Simulation summary

r2SCAN meta-GGA gives calcium monophosphide (CaP) (P-62m) a shortest P–P bond length of 2.24 Å and a shortest Ca–P bond length of 2.89 Å.